According to harmonic transition-state theory on r²SCAN+rVV10//rev-vdW-DF2, the MoSi₂(101̄1) surface reaction MoF₃* → MoF₂* + F* (hexagonal crystal structure, Si-terminated slab) (remark: the same calculation in rev-vdW-DF2 missed its lab check on barriers; the saddle has no imaginary mode on a rigid slab; the barrier may be too low, as DFT didn't follow the whole path; the barrier may be far too high, as the path may not begin at the reactant's lowest pose; the path may not begin at the reactant's pose) has a log10 of the backward rate constant in s⁻¹ (300 °C, per site at unit coverages) of 1.6.
At the harmonic transition-state theory on RPBE//rev-vdW-DF2 level, the SiH₂OCH(CH₃)₂(a) → SiHOCH(CH₃)₂(a) + H(a) step on the C49-TiSi₂(021) slab terminated by Si (bulk cell with a < c < b) (remark: the surface itself rearranges) shows a log10 of the backward rate constant in s⁻¹ (300 °C, per site at unit coverages) of 11.5.